Computed values

RPBE//rev-vdW-DF2 predicts that CH₃CH(CH₃)OH(ads) → CH₃CH(CH₂)OH(ads) + H(ads) on acetylacetonate-covered Mo(110) (2.3 ligands/nm²) (1.75 nm² cell, acac: acetylacetonate) (remark: the layer has a lower arrangement that the search missed; any barrier to entering the layer is left out) has an energy of the transition state relative to the gas-phase reactant of 1.79 eV.
RPBE//rev-vdW-DF2 predicts that the reaction Rh(EtCp)(cod)* → Rh(cod)* + (EtCp)* on Rh(111) precovered with 1.3 (EtCp) per nm² (1.57 nm² cell, cod: 1,5-cyclooctadiene) (remark: the path may rise further; any barrier to entering the layer is left out; only an estimate, as no saddle converged) has an energy of the transition state relative to the gas-phase reactant of 1.97 eV.
RPBE//rev-vdW-DF2 predicts that the loss of one Cl atom from adsorbed IrCl₃ to the Ir(111) surface, leaving IrCl₂* and Cl*, at a CH₃ precoverage of 7.8 per nm² (surface cell area 1.03 nm²) has an energy of the transition state relative to the gas-phase reactant of 1.06 eV and an energy of the transition state less that on the clean surface, both relative to the gas of 3.69 eV.
optB88-vdW//rev-vdW-DF2 gives the elementary step CH₃CH(CH₃)OH* ⟶ CH₃CH(CH₂)OH* + H* on a Ru(0001) surface precovered with 4-isopropyltoluene at 0.6 nm⁻² (1.59 nm² cell, cymene: p-cymene) (remark: the same calculation in rev-vdW-DF2 missed its lab check on clean surfaces' barriers; any barrier to entering the layer is left out) an energy of the transition state relative to the gas-phase reactant of -0.14 eV.